{"compound": "monoclinic Al7BN8", "space_group": "#8", "system": "Gd dopant on an Al site (Gd_Al), ordered-alloy cell, site 4b, N coordination number 4, mean interatomic distance to these N atoms 1.90 Å", "method": "DFT (r2SCAN)", "QTAIM charge of the Gd atom with the defect in the +2 charge state [e]": 1.89, "QTAIM charge of the Gd atom with the defect in the 0 charge state [e]": 1.86, "QTAIM charge of the Gd atom with the defect in the -1 charge state [e]": 1.68, "QTAIM charge of the Gd atom with the defect in the -2 charge state [e]": 1.68}